Within r2SCAN, an In atom (neighbours O at 2.10, 2.10, 2.11, 2.19 and 2.20 Å; nearest metal In at 3.15 Å; 2.34 Å from the defect) at an O vacancy (charge +1; the missing O was bonded to 1 In, 2 Ga and 1 Zn; nearest metals Ga at 1.9 Å, Ga at 2.1 Å, In at 2.3 Å, Zn at 2.5 Å and Ga at 2.9 Å) in amorphous InGaZnO4 of low density (4.75 g/cm³) (remark: not checked against measurements; a learned potential made the glass; this method's Ga and In couplings were 30 to 70% too small in two measured radicals; the isotropic part lacks core polarization; this form is never the stable one in HSE06) is found to have an A_iso(¹¹⁵In) of 192 MHz, a ¹¹⁵In hyperfine coupling tensor principal component (smallest in magnitude) of 187 MHz, a ¹¹⁵In hyperfine coupling tensor principal component (intermediate in magnitude) of 188 MHz and a ¹¹⁵In HFCC (largest-magnitude principal component) of 200 MHz.